DFT results

| Formula | Space group | Case | Theory | Remark | Result |
|---|---|---|---|---|---|
| amorphous phase of In-Ga-Zn-O with 1:3:2 cation stoichiometry | - | In atom (with a share of the trapped electrons; neighbours O at 2.08, 2.16, 2.24 and 2.33 Å; nearest metal In at 2.91 Å; 1.9 Å from the defect) at an O vacancy with one H 2.5 Å away (charge -1; as H on metal; the missing O was bonded to 2 In, 1 Ga and 1 Zn; the metals nearest to the vacant site are In at 1.8 Å, In at 1.9 Å, Ga at 2.3 Å, Zn at 2.5 Å and Zn at 3.7 Å) | LAK on r2SCAN geometries | such values missed their lab check, which had only other elements; a learned potential made the glass; metals trap two of the electrons, and in HSE06 such forms are almost never as stable as charge +1 | quadrupole coupling C_Q of ¹¹⁵In -238 MHz; field-gradient asymmetry η 0.65 |
| reaction Ru(acac)2(CO)2(g) + 2 SiH4(g) → Ru(s) + 2 SiH3OC(CH3)(CHC(CH3)(O))(g) + CHCOH(g) + 1/2 O2(g) | - | acac: acetylacetonate | ωB97M-V with measured sublimation enthalpies | this method missed its lab check | reaction enthalpy at 298 K 3.25 eV |
| GaP | - | Ir_Ga, ground-state structure at each charge state q | HSE06 | the spin is unsure; not checked against measurements | lowest principal value of the elastic dipole (positive if it expands the crystal) (charge 0) -7.5 eV; middle principal value of the elastic dipole (positive if it expands the crystal) (charge 0) -7.3 eV; highest principal value of the elastic dipole (positive if it expands the crystal) (charge 0) 5.9 eV |
| a rearranged form of amorphous Al2O3 with OH, after replacing 3.6 OH per nm² by Cl | - | 1.11 nm² cell | HSE06//r2SCAN+rVV10 | a rebuilt layer, which a real surface needn't reach; one patch of a glass that a learned potential made | highest occupied level of the slab's upper half (relative to vacuum) -8.45 eV; lowest unoccupied level of the slab's upper half (relative to vacuum) -3.01 eV |
| fluorinated monoclinic-HfO₂(001) slab with 7.6 bridging F atoms/nm² | - | recoil ejection of O from the surface, 13.11 eV recoil of an O lying 0.21 Å below the topmost atom (2 O-Hf bonds to the surface) at 25° to the outward normal, random open azimuth, 1.06 nm² supercell, 0 K, one trajectory | r2SCAN molecular dynamics | - | rise of the O (at 5.13 fs) 0.57 Å; rise of the O (at 10.07 fs) 1.03 Å; rise of the O (at 16.87 fs) 1.54 Å; rise of the O (at 25.85 fs) 2.05 Å; rise of the O (at 37.25 fs) 2.55 Å; rise of the O (at 51.47 fs) 3.03 Å |
| an extra Ir atom in organosilicate glass (SiCOH) with one methyl group to three Si | - | charge +2, Fermi level at mid-gap, mean over cells' lowest sites | PBEsol on r2SCAN geometries | not checked against measurements; the glass is a bond-switching model | solution energy (against bulk Ir) 8.22 eV; solution energy (against a free Ir atom) -0.16 eV |
| a Si dangling bond (backed by three Si) near the interface of HfO2 on Si(001) | - | 0.7 Å into the Si from interface 2, the lower (001) face of Si against HfO2, total charge 0, reaction: Si-H + H2O → Si-OH + H2 | RPBE + transition-state theory with a kT/h prefactor | one path at one site in one model; an end point may not be fully relaxed; more than one step, with one saddle converged; not checked against measurements | log10 of the zero-point-corrected forward rate per second (at 125 °C) 5.8; log10 of the zero-point-corrected forward rate per second (at 400 °C) 9.0 |
| bare AlN(10-10) | - | C atom (bonded to O and W; C-O 1.14 Å, C-W 2.05 Å; one of 2 alike) of intact adsorbed W(CO)6, coverage 1.08 per nm² | r2SCAN ΔSCF on r2SCAN+rVV10 geometries | its lab check passed, but had no case like this; at best metastable, as a reacted form is lower; a bond of the surface opens | core-level C 1s binding energy (from the vacuum level of the adsorbate-free surface, calibrated to one measured line) 290.63 eV |
| amorphous Al₂O₃ film on amorphous InGaZnO₄ | - | O atom (bonded to 2 Al at 1.69 to 1.82 Å and 1 Ga at 1.84 Å; 3.2 Å from the defect's centre; 0.1 Å into the amorphous Al2O3 from the interface) at an O vacancy with added F (charge +1; 0.7 Å into the amorphous Al2O3 from the interface) in a stack | r2SCAN ΔSCF on HSE06 geometries | atoms' shifts narrowly missed their lab check; one small model of the interface; includes a wider rearrangement of the stack | core-level O 1s binding-energy shift (relative to the same atom without the defect) 0.79 eV |
| clean Ge(100)-p(2×2) surface with asymmetric dimers | - | O atom (bonded to 2 Ge of the surface) of adsorbed atomic O, surface coverage 0.78 nm⁻² | r2SCAN ΔSCF on r2SCAN+rVV10 geometries | not checked against measurements; a bond of the surface opens | core-level O 1s binding-energy shift (relative to O bonded to 2 H in gaseous H2O) -5.15 eV; initial-state part of the O 1s shift (relative to O bonded to 2 H in gaseous H2O) 0.12 eV; final-state (screening) part of the O 1s shift (relative to O bonded to 2 H in gaseous H2O) -5.27 eV |
| Si | - | Au_Si-Bi_Si pair, ground-state structure at each charge state q | DD-r2SCAN | the spin is unsure | transition level above valence band (+1/0) 0.26 eV; pressure coefficient of the transition level's height above the valence band (+1/0) -3 meV/GPa; pressure coefficient of the transition level's depth below the conduction band (+1/0) -14 meV/GPa |
| amorphous phase of In-Ga-Zn-O with 1:1:4 cation stoichiometry | - | Zn atom (bonded to 4 O; 2.19 Å from the defect) at an O vacancy (charge +2; the missing O was bonded to 4 Zn; nearest metals Zn at 1.9 Å, Zn at 2.0 Å, Zn at 2.2 Å, Zn at 2.5 Å and Zn at 3.4 Å) | r2SCAN | such values missed their lab check; a learned potential made the glass; includes a lasting rearrangement of the glass | quadrupole coupling C_Q of ⁶⁷Zn 31.2 MHz; field-gradient asymmetry η 0.47 |
| Au/Ta(110), single adatom at a close-packed step | - | - | r2SCAN+rVV10 | this method missed its lab check on barriers; the slab's magnetism may be an artefact | hopping barrier along the step's foot 0.462 eV |
| ZrAl | Cmcm | Nᵢ-V_Zr pair, in a hole beside the vacant site | r2SCAN + defect scattering theory | not checked against measurements; another form has nearly the same energy | residual resistivity in the dilute limit (averaged over directions) 51.1 μΩ cm per at.%; residual resistivity in the dilute limit (along a) 23.9 μΩ cm per at.%; residual resistivity in the dilute limit (along b) 67.5 μΩ cm per at.%; residual resistivity in the dilute limit (along c) 61.8 μΩ cm per at.% |
| rutile SnO₂ | - | Brᵢ, in the lowest-lying minimum on its diffusion path | r2SCAN | a rival form or path lies close; not checked against measurements | lowest principal value of the elastic dipole (positive if it expands the crystal) (charge +1, Fermi level at the valence band top) 14.0 eV; middle principal value of the elastic dipole (positive if it expands the crystal) (charge +1, Fermi level at the valence band top) 30.9 eV; highest principal value of the elastic dipole (positive if it expands the crystal) (charge +1, Fermi level at the valence band top) 39.5 eV |
| W | Pm3̄n | P hopping between interstitial positions, in 1 bar PH₃ + 1 bar H₂, dilute limit assumed, compound phases excluded | r2SCAN+rVV10 + harmonic transition-state theory on rescaled r2SCAN geometries and vibrations | not checked against measurements | log10 of the permeability in atoms/(m s) (100 °C) -34.3; log10 of the permeability in atoms/(m s) (400 °C) -8.7; log10 of the permeability in atoms/(m s) (800 °C) 3.3 |